| Crystal | Symmetry | Case | Theory | Remark | Result |
|---|---|---|---|---|---|
| PbSnCl4 | P-1 | - | r²SCAN | - | one-third of the trace of the high-frequency dielectric tensor 4.024; isotropically averaged refractive index n(λ → ∞) 2.006 |
| InRh2Ru | Fm-3m | - | HSE06 | - | volume 15.8 A^3/atom |
| Rh2TiGe2 | I4/mmm | (001) biaxial strain, ε_∥ = +3%, ε_⊥ = 0 | GGA-PBEsol | - | N(E) within ~0.2 eV of E_F 0.688 states/eV per atom; strain energy E_s 30.28 meV atom⁻¹; mean in-plane stress (negative in compression) 9.535 GPa |
| YKFr2Br6 | Fm-3m | - | GGA-PBEsol | - | volume 39.7 A^3/atom |
| PdSrH6 | R-3m | - | MACE-MPA-0 (machine-learned potential) | - | bulk modulus K 41 GPa |
| AlGa4Ni6Si | I4/mmm | - | GGA-PBEsol | - | elastic modulus C33 204.8 GPa; elastic modulus C44 95.14 GPa; Poisson's ratio (Hill) 0.365; polycrystalline longitudinal sound velocity 5.569 km s⁻¹; polycrystalline shear wave velocity 2.566 km s⁻¹; Θ_D (elastic) 379.9 K |
| B2NP | I-42d | - | GFN1-xTB (tight binding) | - | bulk modulus K 243 GPa |
| Al3P2As | I-4m2 | - | DD-RSH-CAM | - | calculated band gap 2.26 eV |
| ilmenite-type NiMnO3 | - | - | PET-OMat-S (machine-learned potential) | - | volume 9.9 A^3/atom |
| VNi2Si2 | I4/mmm | on the lattice of TaNi2Si2 | WC | - | magnetic moment 0.18 μB per atom |
| ZnNb2Ta3 | P4/mmm | - | GGA-PBEsol | - | bulk modulus K 187 GPa |
| ordered Cd0.5Hg0.5S0.5Te0.5 | Pmm2 | - | PET-OMAD-S (machine-learned potential) | - | E_form -0.33 eV per atom |
| ordered Cs0.5RbNa1.5P | R-3m | - | vdW-DF3-opt2 | - | E_form -0.28 eV per atom |
| Pt2TiSe5Te | Cm | - | BEEF-vdW | - | volume 25.8 A^3/atom |
| MoNbB2 | Pmc21 | - | r²SCAN | - | N(E) within ~0.2 eV of E_F 0.406 states/eV per atom |
| HgAlTeI | P3m1 | - | HSE06 | - | calculated direct band gap 2.722 eV |
| AuRaSeF | P4/nmm | - | GGA-PBEsol | doubtful: the gap is so narrow that the bands may be inverted | hole conductivity effective mass (directional harmonic mean) 0.234 m_0 |
| Y2CN2O2 | P63/mmc | +2.25% uniaxial deformation along [0001] | r²SCAN | - | wavenumber of the lowest-lying optical phonon at the Brillouin zone centre (negative if imaginary) 30.59 cm⁻¹; one-third of the trace of the high-frequency dielectric tensor 3.796; isotropically averaged refractive index n(λ → ∞) 1.948; birefringence Δn (n_e − n_o) 0.278 |
| stannite Cu2MnSnSe4 | I-42m | +1% biaxial strain in the (001) plane | r²SCAN | - | volume 23.8 A^3/atom |
| Al2AgZr2 | P4/mbm | - | N12 | - | E_form -0.37 eV per atom |
| ordered TiNiGe0.5Si0.5 | R3m | - | r2SCAN+rVV10 | - | volume 14.4 A^3/atom |
| ZnBeGe2N4 | I-4 | - | GGA-PBEsol | - | static dielectric constant 10.2 |
| LaY3Rh4 | Cm | - | r²SCAN | - | mean nearest-neighbour (NN) distance of lanthanum for a coordination number of 7 2.992 Å; mean nearest-neighbour (NN) distance of yttrium for a coordination number of 7 2.962 Å |
| D022 Pd3Nb | - | - | r²SCAN | - | calculated band gap 0.00 eV |